Pb2Ge5Si5 [#156] | MACE-MPA-0 (machine-learned potential) | V/N: 25 Å^3/atom
Cu2ScGaO4 [#164] | r2SCAN | E_form: -2.0 eV/atom
h-BN [P63/mmc], -0.5% biaxial strain in the (0001) plane | non-SCC DFTB+LJ (tight binding) | theoretical electronic band gap: 3.4 eV; vs experiment: unstrained BN (hexagonal, P63/mmc): band gap 5.9 eV
Si9C [Cm] | GFN1-xTB (tight binding) | V/N: 19 Å^3/atom
RuRhAl2 [P4/mmm], +2% uniaxial strain along [110], other dimensions held | PW91 | density of states N(E) averaged over approximately E_F ± 0.2 eV: 0.452 states/eV per atom | average v_F: 4.980 10⁵ m/s
CoZnO2 [#156] | PBE (remark: not the ground state; doubtful) | density of states N(E) averaged over approximately E_F ± 0.2 eV: 0.139 states/eV per atom | spin polarisation near the Fermi level: -89.69 %
In4SbAs2P [#111], biaxial ε_∥ = -2%, (110) plane | PBEsol | theoretical electronic band gap: 0.0 eV
W3S4Se2, sheet, -1.2% biaxial strain in its plane | Stillinger-Weber (force field) | elastic strain energy: 4.148 meV per atom | average in-plane stress σ_2D (+ tensile, − compressive): -1.938 N/m
Cd2Zn6S6TeSe [Pm] | PBEsol | a-axis length: 6.841 Å | unit cell dimension b: 3.954 Å | lattice constant c: 13.22 Å | mass density: 4.790 g cm⁻³ | mean nearest-neighbour (NN) spacing: 2.374 Å | β (conventional cell): 99.88 degrees
Lu6ZnInC2 [#123], [001]–[110] shear strain: +2.25% | PBE+D4 | density of states N(E) averaged over approximately E_F ± 0.2 eV: 0.679 states/eV per atom
Gd3Cu3Bi4 [I-43d] | PBE+U | maximum site-projected spin moment: 6.930 μ_B
GdCuAs2 [#129] | r2SCAN+D4 (remark: doubtful) | spin polarisation near the Fermi level: 1.06 %
Zn2Ge3Sn3O8 [#99] | rev-vdW-DF2 | E_form: -1.3 eV/atom
In8Te3Se3S2 [#6], biaxial ε_∥ = +1%, (001) plane | r2SCAN+D3(BJ) | V/N: 32 Å^3/atom
FePd [#187] | PBE+D2 | density of states N(E) averaged over approximately E_F ± 0.2 eV: 0.929 states/eV per atom | average v_F: 3.353 10⁵ m/s | spin polarisation near the Fermi level: -71.12 % | maximum site-projected spin moment: 2.906 μ_B; vs experiment: FePd (CuAuI type, P4/mmm): ordered moment 2.85 μB (for Fe)
IrNiGeSi [#26], +3.6% strain applied along the [001] axis | r2SCAN | a-axis length: 3.290 Å | unit cell dimension b: 6.016 Å | lattice constant c: 5.604 Å | mass density: 10.53 g cm⁻³ | mean nearest-neighbour (NN) spacing: 2.374 Å | minimum first-shell distance around Ge: 2.344 Å